compound & space group & functional & theoretical E$_g$ [eV] \\
\hline
monoclinic Au3 Mn2 Sb3 & C2/m, monoclinic & r2SCAN+rVV10 & 0.00 \\